Relaxed structures from a DFT study of interstitial O near the interface of SiO2 on Si(111)

They can include metastable forms and reference structures, such as a clean host or a free molecule. Learned potentials proposed many of the starting structures, and made any amorphous part.

A periodic cell (H6O86Si182), relaxed in r2SCAN:
274
Lattice="11.5491 0 0 0 13.3358 0 -0.2515 0.7446 30.4363" pbc="T T T"
Si 7.608 0.185 0.633
Si 9.535 3.61 0.551
Si 9.587 10.242 0.647
Si 11.434 0.268 0.677
Si 1.949 3.434 0.73
Si 0.026 6.879 0.715
Si 3.75 6.916 0.726
Si 1.852 10.255 0.699
Si 5.608 10.319 0.679
Si 3.775 0.37 0.762
Si 5.667 3.579 0.799
Si 7.612 6.833 0.828
Si 7.59 9.146 1.327
Si 7.64 2.446 1.381
Si 11.451 2.491 1.43
Si 9.538 12.448 1.45
Si 1.844 12.5 1.414
Si 1.892 5.699 1.473
Si 9.605 5.79 1.474
Si 3.752 9.137 1.506
Si 11.49 9.115 1.465
Si 5.67 12.508 1.492
Si 5.655 5.796 1.563
Si 3.814 2.479 1.736
Si 7.614 9.129 3.731
Si 7.644 2.45 3.775
Si 11.467 2.471 3.809
Si 1.87 5.749 3.837
Si 9.584 5.782 3.83
Si 11.478 9.112 3.817
Si 9.545 12.437 3.798
Si 1.845 12.474 3.791
Si 5.689 12.477 3.845
Si 5.683 5.795 3.896
Si 3.773 9.13 3.852
Si 3.79 2.462 4.026
Si 1.821 1.338 4.644
Si 9.551 1.319 4.569
Si 7.64 4.678 4.597
Si 11.486 4.675 4.645
Si 1.85 7.99 4.601
Si 5.709 8.032 4.618
Si 9.533 8.02 4.581
Si 7.615 11.33 4.581
Si 11.477 11.341 4.587
Si 3.757 11.362 4.62
Si 5.741 1.344 4.662
Si 3.776 4.694 4.713
Si 9.553 1.286 6.919
Si 7.624 11.321 6.944
Si 11.479 11.332 6.946
Si 1.833 1.332 7.002
Si 5.729 1.337 7.006
Si 3.782 4.685 7.04
Si 7.644 4.679 6.964
Si 11.483 4.674 6.998
Si 1.855 7.993 6.958
Si 5.714 8.019 6.977
Si 9.546 8.022 6.956
Si 3.768 11.352 6.983
Si 9.554 3.5 7.675
Si 1.842 10.217 7.747
Si 3.779 0.241 7.779
Si 7.632 0.191 7.753
Si 11.464 0.198 7.768
Si 1.849 3.561 7.78
Si 5.727 3.569 7.759
Si 3.783 6.911 7.774
Si 7.636 6.912 7.778
Si 11.469 6.914 7.763
Si 5.696 10.239 7.766
Si 9.553 10.239 7.76
Si 9.549 3.192 9.981
Si 3.782 0.285 10.147
Si 1.839 3.57 10.124
Si 5.764 3.581 10.101
Si 3.785 6.875 10.123
Si -0.013 7.021 10.125
Si 7.586 7.046 10.147
Si 1.871 10.237 10.106
Si 5.656 10.253 10.127
Si 9.559 10.256 10.131
Si 7.587 13.441 10.104
Si -0.061 13.471 10.128
O 9.473 4.622 10.726
Si -0.031 2.335 10.861
Si 7.591 2.292 10.859
Si 3.812 2.536 10.887
Si 1.847 5.796 10.92
Si 5.726 5.798 10.919
Si 3.763 9.096 10.889
Si 7.603 9.237 10.94
Si 1.886 12.431 10.89
Si 5.655 12.436 10.944
Si 9.561 6.202 11.046
Si -0.057 9.201 10.968
Si 9.528 12.448 10.967
Si -0.095 2.503 13.205
Si 7.685 2.477 13.208
Si 3.822 2.563 13.235
Si 3.765 9.167 13.23
Si 1.841 12.472 13.237
Si 1.883 5.831 13.281
Si 5.7 5.814 13.279
Si 7.633 9.208 13.31
Si 5.704 12.508 13.311
Si 9.506 12.492 13.344
Si 9.591 5.99 13.357
Si -0.087 9.17 13.352
Si 1.883 1.405 13.842
Si 7.691 4.729 13.916
Si 5.729 1.434 14.016
Si -0.064 4.735 14.01
Si 5.697 8.062 13.967
Si 3.768 11.377 14.042
Si 9.577 1.396 14.115
Si 1.87 8.05 14.068
Si -0.106 11.405 14.086
Si 3.777 4.746 14.188
Si 9.512 8.129 14.246
Si 7.583 11.387 14.219
Si 1.933 1.367 16.127
Si 7.7 4.677 16.239
Si 5.694 8.061 16.285
Si 5.721 1.429 16.359
Si -0.02 4.723 16.364
Si 1.883 8.051 16.423
Si 3.741 11.359 16.39
Si 11.383 11.387 16.444
Si 9.609 1.423 16.51
Si 3.777 4.75 16.638
Si 9.479 7.996 16.616
Si 7.551 11.353 16.648
Si 3.802 13.605 17.032
Si 1.768 10.29 17.116
Si 0.075 13.645 17.076
Si 1.816 3.471 17.157
Si 5.808 3.655 17.154
Si 9.617 3.693 17.239
Si 7.451 6.807 17.173
Si -0.035 6.935 17.183
Si 7.611 13.668 17.184
Si 3.853 7.065 17.324
Si 5.555 10.172 17.302
Si 9.505 10.207 17.368
H 3.757 13.653 18.512
O 0.551 0.479 18.657
O 1.526 3.022 18.738
O 6.908 6.471 18.721
O 1.649 10.32 18.75
O 7.431 0.572 18.809
O 6.155 3.872 18.764
O 9.734 3.918 18.881
O 4.125 7.451 18.932
O 5.229 9.863 18.914
O 9.602 10.029 19.017
Si 0.166 6.822 19.512
Si 1.201 1.66 19.558
Si 6.563 5.17 19.655
H 1.198 5.835 19.905
Si 4.524 8.736 19.877
O 10.242 6.291 20.042
O 0.595 8.287 20.121
O 7.948 11.7 20.1
Si 9.523 4.833 20.215
Si 1.601 9.568 20.17
Si 8.031 13.308 20.168
O 2.543 1.12 20.277
Si 8.893 10.427 20.414
O 9.554 13.793 20.352
O 7.929 4.905 20.476
O 3.129 9.2 20.553
O 0.128 1.939 20.728
O 5.304 5.371 20.666
O 5.526 8.49 21.148
O 7.981 9.259 21.052
O 1.078 10.646 21.243
Si 10.647 0.916 21.443
O 7.214 13.835 21.421
O 10.154 4.182 21.533
O 10.005 10.789 21.508
O 4.774 1.425 21.551
Si 3.175 1.49 21.708
O -0.122 12.935 21.952
O 2.716 2.985 22.147
Si 6.706 9.174 22.05
Si -0.131 11.323 22.051
Si 5.183 5.525 22.273
Si 6.036 0.906 22.402
O 1.373 6.823 22.591
O 6.299 10.647 22.587
O 10.013 1.798 22.653
O 6.631 6.114 22.665
O 3.929 6.457 22.739
Si 10.434 3.361 22.881
O 2.661 13.795 22.857
H 0.586 7.221 22.967
O 5.11 4.122 23.077
O 0.424 3.44 23.276
O 5.576 13.004 23.304
O 6.614 2.033 23.386
Si 1.992 3.406 23.542
O 7.092 8.425 23.456
Si 2.551 6.358 23.607
O 0.003 10.88 23.584
Si 6.041 11.583 23.875
Si 7.013 6.906 24.006
Si 5.987 3.294 24.147
O 9.68 4.031 24.127
O 2.453 4.828 24.089
Si 2.277 0.721 24.419
O 8.415 6.349 24.628
O 2.358 2.311 24.674
O 0.755 13.618 24.68
O 7.208 4.089 24.812
O 4.826 11.06 24.796
O 7.343 11.754 24.837
H 9.869 13.06 24.856
O 5.779 6.618 25.042
O 2.388 7.183 25.001
Si 0.724 10.599 24.988
O 2.307 10.879 24.952
Si 8.633 4.784 25.066
O 0.572 9.035 25.307
O 5.019 2.851 25.36
O 3.311 13.254 25.367
Si 3.553 11.668 25.585
Si 11.109 13.069 25.628
Si 1.475 7.95 26.09
O 0.035 11.572 26.081
Si 7.549 11.975 26.432
O 9.081 4.67 26.615
Si 5.721 6.266 26.629
O 7.527 13.543 26.82
O 10.913 0.66 26.925
Si 5.082 3.248 26.926
O 0.354 7.12 26.945
O 8.949 11.289 26.876
O 5.787 4.705 27.035
O 7.033 7.027 27.142
O 2.469 8.608 27.19
O 6.376 11.25 27.246
O 3.771 11.439 27.175
O 4.351 6.799 27.264
O 3.621 3.308 27.584
O 5.911 2.119 27.719
O 8.477 2.421 27.798
O 10.928 3.169 27.803
O 10.638 9.36 27.782
Si 7.304 1.347 27.944
O 1.55 1.759 27.899
Si 9.411 3.721 27.887
Si -0.05 1.668 28.028
Si 3.759 8.086 28.019
O 4.903 9.22 28.03
Si 5.031 10.828 27.994
O 9.47 7.04 28.069
Si 10.912 7.771 28.058
Si 9.317 10.263 28.07
O 8.074 9.229 28.239
Si 7.973 7.617 28.278
Si 2.676 2.614 28.681
O 9.208 4.442 29.328
O 9.478 11.1 29.439
O 7.319 14.05 29.43
O 11.072 1.078 29.47
O 0.015 7.586 29.518
O 3.369 7.678 29.521
O 5.085 11.354 29.51
O 3.504 1.551 29.597
O 1.971 3.788 29.571
H 1.621 10.952 29.643
O 7.282 7.199 29.661
H 5.252 4.341 29.754

A periodic cell (H6O86Si182), relaxed in r2SCAN:
274
Lattice="11.5491 0 0 0 13.3358 0 -0.2515 0.7446 30.4363" pbc="T T T"
Si 9.537 3.623 0.546
Si 7.61 0.191 0.623
Si 9.588 10.256 0.649
Si 11.435 0.283 0.682
Si 1.95 3.447 0.724
Si 0.029 6.897 0.714
Si 3.747 6.933 0.716
Si 1.852 10.278 0.69
Si 5.609 10.33 0.68
Si 3.776 0.385 0.764
Si 5.665 3.593 0.788
Si 7.612 6.848 0.825
Si 7.593 9.163 1.33
Si 7.639 2.452 1.359
Si 11.453 2.507 1.428
Si 1.846 12.518 1.421
Si 1.895 5.715 1.466
Si 5.65 5.812 1.548
Si 9.608 5.806 1.464
Si 11.496 9.136 1.463
Si 3.747 9.154 1.496
Si 5.671 12.521 1.49
Si 9.539 12.464 1.455
Si 3.815 2.496 1.735
Si 7.639 2.461 3.747
Si 7.62 9.152 3.733
Si 11.469 2.491 3.806
Si 1.875 5.772 3.828
Si 9.579 5.796 3.817
Si 11.484 9.14 3.815
Si 3.77 9.151 3.839
Si 1.848 12.494 3.799
Si 5.691 12.495 3.845
Si 9.547 12.468 3.807
Si 5.678 5.812 3.877
Si 3.791 2.484 4.026
Si 1.823 1.36 4.648
Si 9.548 1.355 4.577
Si 7.629 4.682 4.559
Si 11.491 4.699 4.625
Si 1.852 8.012 4.6
Si 9.544 8.038 4.568
Si 5.704 8.053 4.593
Si 3.762 11.378 4.62
Si 7.619 11.356 4.589
Si 11.477 11.368 4.597
Si 5.743 1.362 4.66
Si 3.776 4.717 4.714
Si 9.559 1.342 6.935
Si 7.652 4.699 6.91
Si 9.559 8.05 6.939
Si 5.707 8.061 6.944
Si 1.832 1.359 7.009
Si 5.725 1.364 7.007
Si -0.045 4.698 6.971
Si 3.793 4.7 7.043
Si 1.862 8.016 6.96
Si 3.772 11.375 6.984
Si 7.634 11.357 6.956
Si 11.481 11.366 6.96
Si 9.589 3.561 7.683
Si 7.628 6.954 7.694
Si 1.845 10.243 7.746
Si 7.64 0.236 7.765
Si 11.457 0.24 7.78
Si 3.779 0.259 7.777
Si 1.857 3.587 7.784
Si 5.739 3.594 7.768
Si 3.796 6.934 7.772
Si 11.48 6.926 7.756
Si 5.705 10.264 7.761
Si 9.562 10.259 7.758
O 7.88 4.84 9.588
Si 9.219 3.849 9.994
Si 7.698 6.502 10.024
Si 11.393 0.304 10.139
Si 1.794 3.577 10.133
Si 5.703 3.59 10.125
Si 3.778 6.948 10.125
Si 0.06 6.996 10.123
Si 5.738 10.178 10.119
Si 9.556 10.219 10.128
Si 1.839 10.298 10.102
Si 7.612 13.513 10.122
Si 3.769 13.577 10.143
Si 7.61 2.374 10.922
Si 3.78 2.486 10.887
Si 11.346 2.573 10.876
Si 1.916 5.796 10.931
Si 7.682 9.026 10.9
Si 3.761 9.17 10.887
Si 5.707 12.41 10.936
Si 1.813 12.509 10.887
Si 5.637 5.817 10.963
Si -0.043 9.184 10.962
Si 9.521 12.446 10.968
Si 9.804 5.956 11.073
Si 3.801 2.535 13.235
Si 11.434 2.506 13.221
Si 3.768 9.157 13.229
Si 1.822 12.458 13.232
Si 7.657 2.444 13.255
Si 1.897 5.81 13.295
Si 5.687 5.802 13.306
Si -0.086 9.138 13.342
Si 7.653 9.141 13.263
Si 5.706 12.469 13.301
Si 9.499 12.477 13.343
Si 9.637 5.86 13.362
Si 1.867 1.384 13.848
Si 7.68 4.696 13.936
Si 5.707 1.392 14.035
Si 5.703 8.05 13.974
Si 3.76 11.363 14.037
Si 9.569 1.38 14.14
Si -0.012 4.692 14.095
Si 1.879 8.034 14.072
Si -0.116 11.377 14.087
Si 3.784 4.717 14.217
Si 9.525 8.05 14.201
Si 7.593 11.339 14.199
Si 1.909 1.356 16.134
Si 7.702 4.66 16.256
Si 5.696 8.049 16.29
Si 5.703 1.407 16.377
Si 0.002 4.709 16.432
Si 1.887 8.038 16.426
Si 3.734 11.35 16.386
Si 11.375 11.366 16.444
Si 9.6 1.406 16.532
Si 9.482 7.96 16.582
Si 7.549 11.327 16.631
Si 3.781 4.728 16.662
Si 3.781 13.591 17.042
Si 1.767 10.277 17.117
Si 0.064 13.622 17.091
Si 1.83 3.448 17.198
Si 5.814 3.636 17.174
Si 7.452 6.791 17.179
Si -0.03 6.934 17.204
Si 7.6 13.645 17.187
Si 9.62 3.679 17.263
Si 3.857 7.052 17.332
Si 5.551 10.161 17.302
Si 9.499 10.173 17.35
H 3.718 13.634 18.521
O 6.916 6.46 18.729
O 1.649 10.311 18.75
O 0.543 13.783 18.671
O 7.411 0.536 18.812
O 1.555 2.98 18.772
O 6.173 3.856 18.78
O 9.727 3.907 18.905
O 4.129 7.446 18.937
O 5.226 9.862 18.915
O 9.584 9.966 18.997
Si 0.164 6.833 19.532
Si 1.199 1.62 19.58
Si 6.57 5.162 19.668
H 1.198 5.846 19.92
Si 4.526 8.733 19.881
O 10.24 6.292 20.051
O 0.59 8.298 20.145
O 7.963 11.669 20.081
Si 9.525 4.833 20.234
Si 1.605 9.573 20.178
Si 8.024 13.276 20.167
O 2.528 1.059 20.304
Si 8.9 10.392 20.4
O 9.54 13.782 20.351
O 7.932 4.905 20.498
O 3.131 9.197 20.556
O 0.117 1.92 20.735
O 5.303 5.364 20.667
O 7.986 9.241 21.064
O 5.527 8.49 21.151
O 1.097 10.665 21.244
Si 10.626 0.907 21.449
O 7.203 13.782 21.427
O 4.772 1.397 21.548
O 10.171 4.186 21.546
O 10.026 10.761 21.476
Si 3.174 1.455 21.721
Si -0.13 11.316 22.048
O -0.148 12.928 21.968
O 2.714 2.953 22.146
Si 6.705 9.171 22.057
Si 5.178 5.519 22.275
Si 6.034 0.886 22.404
O 9.986 1.797 22.65
O 1.36 6.817 22.595
O 6.301 10.649 22.585
O 6.623 6.117 22.666
O 3.92 6.448 22.735
Si 10.433 3.351 22.889
O 2.67 13.767 22.879
H 0.59 7.243 22.978
O 5.108 4.116 23.077
O 0.423 3.391 23.286
O 5.57 13.002 23.326
O 6.619 2.03 23.366
Si 1.993 3.382 23.541
O 7.083 8.426 23.465
Si 2.542 6.346 23.603
O -0.004 10.863 23.578
Si 6.04 11.575 23.881
Si 7.007 6.904 24.009
Si 5.992 3.284 24.14
O 9.691 4.034 24.134
O 2.442 4.813 24.073
Si 2.286 0.708 24.438
O 8.412 6.347 24.624
O 2.374 2.3 24.681
O 0.76 13.613 24.694
O 7.214 4.082 24.799
O 4.827 11.045 24.8
O 7.346 11.746 24.837
O 2.305 10.879 24.944
H 9.874 13.062 24.858
O 5.776 6.613 25.045
O 2.387 7.162 25.001
Si 0.723 10.59 24.981
Si 8.634 4.784 25.064
O 0.579 9.025 25.296
O 5.032 2.836 25.357
O 3.317 13.244 25.388
Si 3.554 11.654 25.59
Si 11.11 13.062 25.635
Si 1.481 7.944 26.087
O 0.032 11.56 26.076
Si 7.551 11.981 26.43
O 9.077 4.673 26.615
Si 5.725 6.259 26.633
O 7.53 13.552 26.805
Si 5.085 3.24 26.922
O 0.361 7.125 26.95
O 8.954 11.302 26.877
O 10.915 13.983 26.937
O 5.792 4.697 27.028
O 7.04 7.02 27.14
O 2.485 8.611 27.171
O 6.376 11.263 27.247
O 3.768 11.419 27.178
O 4.357 6.791 27.274
O 3.621 3.306 27.575
O 5.908 2.113 27.723
O 8.472 2.427 27.803
O 10.926 3.166 27.79
O 10.641 9.369 27.774
Si 7.304 1.345 27.942
O 1.55 1.763 27.9
Si 9.411 3.724 27.884
Si -0.05 1.667 28.029
Si 3.767 8.089 28.012
O 4.92 9.215 28.023
Si 5.037 10.824 27.994
O 9.475 7.049 28.069
Si 10.916 7.782 28.058
Si 9.319 10.271 28.067
O 8.076 9.236 28.223
Si 7.976 7.624 28.273
Si 2.676 2.621 28.678
O 9.219 4.451 29.322
O 9.478 11.103 29.439
O 7.324 14.035 29.421
O 11.072 1.088 29.475
O 0.02 7.608 29.517
O 3.358 7.698 29.511
O 5.088 11.353 29.508
O 3.504 1.562 29.598
O 1.973 3.799 29.564
H 1.617 10.986 29.633
H 5.239 4.351 29.744
O 7.282 7.218 29.657

A periodic cell (H6O86Si182, charge +1, net moment 1 μB), relaxed in r2SCAN:
274
Lattice="11.5491 0 0 0 13.3358 0 -0.2515 0.7446 30.4363" pbc="T T T"
Si 9.538 3.623 0.529
Si 7.609 0.186 0.603
Si 1.839 10.304 0.627
Si 9.591 10.269 0.625
Si 11.435 0.292 0.672
Si 1.95 3.449 0.714
Si 0.032 6.901 0.696
Si 3.736 6.931 0.695
Si 5.602 10.347 0.65
Si 3.774 0.392 0.756
Si 5.666 3.593 0.764
Si 7.61 6.853 0.804
Si 7.642 2.445 1.329
Si 7.594 9.178 1.292
Si 11.456 2.514 1.426
Si 9.614 5.81 1.44
Si 3.726 9.172 1.435
Si 11.509 9.15 1.428
Si 1.847 12.526 1.417
Si 1.894 5.717 1.471
Si 5.649 5.813 1.524
Si 5.673 12.53 1.49
Si 9.545 12.475 1.457
Si 3.823 2.505 1.729
Si 7.64 2.435 3.707
Si 7.615 9.172 3.687
Si 11.469 2.496 3.801
Si 1.869 5.775 3.831
Si 5.673 5.817 3.848
Si 9.59 5.801 3.787
Si 3.729 9.175 3.77
Si 11.498 9.155 3.773
Si 1.845 12.5 3.795
Si 5.686 12.502 3.843
Si 9.549 12.48 3.812
Si 3.79 2.489 4.018
Si 7.64 4.658 4.475
Si 5.669 8.087 4.485
Si 9.557 8.06 4.498
Si 1.825 1.367 4.648
Si 9.553 1.372 4.595
Si 11.487 4.699 4.632
Si 1.85 8.018 4.597
Si 3.76 11.382 4.619
Si 7.621 11.365 4.583
Si 11.479 11.371 4.599
Si 5.745 1.371 4.664
Si 3.782 4.724 4.708
Si 7.647 4.65 6.805
Si 5.663 8.09 6.808
Si 9.59 8.063 6.851
Si 7.632 11.364 6.95
Si 1.837 1.358 7.008
Si 5.733 1.378 7.016
Si 9.554 1.377 6.966
Si 3.788 4.716 7.036
Si 11.489 4.704 6.981
Si 1.866 8.021 6.967
Si 3.779 11.371 6.989
Si 11.471 11.364 6.966
Si 7.61 6.926 7.348
Si 9.55 3.612 7.742
Si 7.648 0.244 7.771
Si 11.459 0.245 7.785
Si 3.788 0.265 7.784
Si 1.857 3.591 7.786
Si 5.745 3.623 7.763
Si 3.818 6.946 7.768
Si 11.473 6.933 7.751
Si 1.846 10.247 7.756
Si 9.546 10.248 7.763
Si 5.721 10.253 7.76
O 7.425 6.889 8.951
Si 1.858 3.595 10.135
Si 5.751 3.619 10.126
Si 9.545 3.614 10.106
Si -0.064 6.936 10.127
Si 3.818 6.932 10.136
Si 1.841 10.24 10.114
Si 5.722 10.244 10.136
Si 9.555 10.248 10.146
Si 7.638 13.573 10.126
Si 11.455 13.581 10.148
Si 3.788 0.265 10.156
Si 7.613 6.926 10.554
Si -0.087 2.489 10.891
Si 3.816 2.521 10.898
Si 7.655 2.463 10.905
Si 1.879 5.823 10.915
Si 3.779 9.153 10.902
Si 1.847 12.461 10.896
Si 5.717 12.47 10.94
Si 9.615 5.806 11.002
Si -0.077 9.141 10.964
Si 9.534 12.469 10.973
Si 5.648 5.774 11.095
Si 7.645 9.213 11.062
Si -0.079 2.483 13.242
Si 3.769 9.149 13.244
Si 1.835 12.439 13.243
Si 3.818 2.541 13.254
Si 7.668 2.455 13.254
Si 1.884 5.811 13.292
Si 9.612 5.812 13.329
Si -0.094 9.126 13.345
Si 5.712 12.479 13.315
Si 5.653 5.769 13.417
Si 7.642 9.2 13.396
Si 9.504 12.48 13.356
Si 1.89 1.366 13.867
Si 5.72 1.399 14.04
Si 7.673 4.682 13.99
Si 5.695 8.046 14.017
Si 9.582 1.383 14.141
Si -0.026 4.686 14.086
Si 1.875 8.03 14.081
Si -0.112 11.368 14.092
Si 3.773 11.356 14.051
Si 9.526 8.013 14.188
Si 3.74 4.704 14.274
Si 7.593 11.383 14.274
Si 1.927 1.345 16.154
Si 7.702 4.645 16.295
Si 5.689 8.044 16.328
Si 5.711 1.407 16.383
Si -0.003 4.706 16.424
Si 1.883 8.03 16.434
Si 3.74 11.342 16.397
Si 11.377 11.357 16.449
Si 9.606 1.404 16.535
Si 9.484 7.94 16.575
Si 3.762 4.72 16.706
Si 7.549 11.346 16.687
Si 1.772 10.271 17.129
Si 0.071 13.615 17.098
Si 3.799 13.582 17.06
Si 1.818 3.441 17.214
Si 5.809 3.63 17.199
Si 7.456 6.784 17.202
Si -0.028 6.925 17.215
Si 7.607 13.66 17.222
Si 9.631 3.672 17.285
Si 5.554 10.162 17.336
Si 3.849 7.048 17.363
Si 9.503 10.16 17.351
H 3.757 13.62 18.54
O 6.922 6.453 18.749
O 0.535 13.777 18.679
O 7.412 0.578 18.839
O 1.519 2.98 18.78
O 6.171 3.847 18.801
O 1.658 10.302 18.758
O 9.747 3.897 18.921
O 5.214 9.862 18.941
O 4.114 7.446 18.963
O 9.593 9.936 18.993
Si 0.165 6.828 19.547
Si 1.187 1.615 19.592
Si 6.575 5.152 19.687
H 1.199 5.841 19.931
Si 4.515 8.732 19.908
O 7.978 11.669 20.03
O 10.238 6.289 20.057
Si 9.534 4.825 20.249
O 0.587 8.295 20.15
Si 1.599 9.571 20.192
Si 8.025 13.274 20.178
O 2.53 1.065 20.294
Si 8.899 10.388 20.386
O 9.537 13.786 20.371
O 7.94 4.887 20.508
O 3.122 9.198 20.583
O 5.303 5.361 20.674
O 0.115 1.912 20.753
O 7.974 9.245 21.047
O 5.522 8.481 21.168
O 1.083 10.669 21.245
Si 10.621 0.906 21.472
O 4.777 1.383 21.537
O 10.014 10.767 21.468
O 7.199 13.727 21.452
O 10.186 4.188 21.56
Si 3.179 1.452 21.714
O -0.157 12.925 21.988
O 2.728 2.952 22.144
Si 6.707 9.174 22.056
Si -0.144 11.313 22.053
Si 5.18 5.521 22.281
Si 6.027 0.871 22.41
O 1.355 6.799 22.594
O 6.3 10.654 22.574
O 9.983 1.801 22.668
O 6.627 6.122 22.661
O 3.92 6.448 22.734
Si 10.448 3.35 22.903
O 2.668 13.764 22.868
H 0.577 7.209 22.977
O 5.113 4.118 23.082
O 0.439 3.376 23.291
O 5.548 13 23.343
O 6.618 2.023 23.357
Si 2.01 3.376 23.543
O 7.097 8.432 23.462
Si 2.542 6.339 23.601
O -0.025 10.849 23.58
Si 6.031 11.569 23.876
Si 7.017 6.909 24.002
Si 6.001 3.28 24.135
O 9.717 4.044 24.149
O 2.453 4.807 24.078
Si 2.292 0.702 24.429
O 8.418 6.35 24.622
O 2.395 2.291 24.679
O 0.765 13.614 24.691
O 7.229 4.076 24.785
O 4.823 11.022 24.793
O 7.341 11.739 24.827
O 2.297 10.869 24.927
H 9.876 13.065 24.856
O 5.782 6.615 25.035
O 2.387 7.162 24.996
Si 0.714 10.583 24.977
Si 8.641 4.787 25.061
O 0.57 9.02 25.299
O 5.049 2.834 25.36
O 3.319 13.229 25.377
Si 3.548 11.638 25.574
Si 11.115 13.062 25.629
Si 1.481 7.941 26.079
O 0.034 11.559 26.073
Si 7.546 11.97 26.418
O 9.066 4.673 26.617
Si 5.733 6.268 26.621
O 7.518 13.541 26.798
Si 5.1 3.249 26.92
O 0.364 7.118 26.945
O 8.95 11.294 26.864
O 10.923 13.979 26.935
O 5.807 4.707 27.025
O 7.042 7.045 27.126
O 2.484 8.611 27.164
O 6.375 11.239 27.231
O 3.76 11.405 27.164
O 4.366 6.8 27.262
O 3.636 3.318 27.575
O 5.922 2.126 27.732
O 8.489 2.408 27.805
O 10.934 3.169 27.778
O 10.647 9.37 27.776
Si 7.309 1.338 27.931
O 1.559 1.769 27.892
Si 9.415 3.716 27.872
Si -0.042 1.671 28.016
Si 10.92 7.78 28.047
Si 3.761 8.084 28.007
Si 5.031 10.826 27.984
O 9.479 7.05 28.066
O 4.904 9.218 28.071
Si 9.328 10.277 28.059
O 8.087 9.242 28.248
Si 7.981 7.63 28.264
Si 2.684 2.628 28.667
O 9.225 4.445 29.312
O 9.493 11.13 29.421
O 7.327 14.016 29.409
O 11.082 1.1 29.47
O 0.031 7.601 29.506
O 3.335 7.659 29.497
O 5.092 11.397 29.487
O 3.507 1.57 29.594
O 1.978 3.803 29.56
O 7.282 7.206 29.644
H 1.585 11.048 29.572
H 5.232 4.344 29.723
